| Formula | Space group | Functional | Enthalpy of mixing ΔH$_{mix}$ from the I$\bar{4}$m2 end members RbLiZnTe$_2$ and RbLiZnS$_2$ [meV/atom] |
|---|---|---|---|
| Rb$_2$Li$_2$Zn$_2$Te$_3$S | C2 | hybrid DFT (HSE06) | 18.20 |